First-principles data

PdRh₂Mg₆ (P-3m1, no. 164) was studied in DFT-PBEsol, where its B_0 equals 82 GPa. Al₂Hf (P6/mmm, no. 191) was studied in DFT-PBEsol, where its mean density of states in a window of roughly ±0.2 eV centred on E_F equals 0.436 states/eV per atom, its average v_F equals 6.225 10⁵ m/s, its Voigt–Reuss–Hill shear modulus equals 67.76 GPa, its E_Hill equals 170.5 GPa, its elastic stiffness constant C11 equals 195.9 GPa and its elastic stiffness constant C12 equals 83.18 GPa. Within SCAN+rVV10, AuCs₂Cl (R3m, no. 160) (remark: doubtful) is found to have a harmonic average of the effective mass of holes over crystal directions of 5.298 m_0. Al₂ZnTi (I4/mmm, no. 139) was studied in SevenNet-l3i5 (machine-learned potential), where its elastic stiffness constant C44 equals 38.45 GPa, its Poisson's ratio (Voigt–Reuss–Hill average) equals 0.337, its longitudinal sound speed in the polycrystalline material equals 5.817 km s⁻¹, its transverse elastic wave velocity in the polycrystal equals 2.884 km s⁻¹ and its θ_D from elastic constants equals 384.6 K. SrBaB₂O₅ (P1, no. 1) was studied in DFT-PBEsol, where its lowest zone-center optical phonon frequency (negative if imaginary) equals 87.50 cm-1, its ε_∞ (isotropic average) equals 3.003 and its directionally averaged long-wavelength refractive index equals 1.733. Within GFN1-xTB (tight binding), ordered Sn₀.₁Ge₀.₃Si₀.₆ (Imm2, no. 44) is found to have a Voigt–Reuss–Hill shear modulus of 36.05 GPa, an E_Hill of 93.72 GPa, a Poisson's ratio (Voigt–Reuss–Hill average) of 0.300, a Vickers hardness (empirical model) of 5.443 GPa, a longitudinal sound speed in the polycrystalline material of 5.943 km s⁻¹ and a transverse elastic wave velocity in the polycrystal of 3.176 km s⁻¹. V5RuGe2 (P-4m2) was studied in r²SCAN+SOC, where its mean density of states in a window of roughly ±0.2 eV centred on E_F equals 0.506 states/eV per atom. Within DFT-HSE06, LaPtSn (P-6m2) (-2.4% biaxial strain in the (11-20) plane) (remark: without LO-TO splitting) is found to have an ω_max(Γ) of 179 cm-1.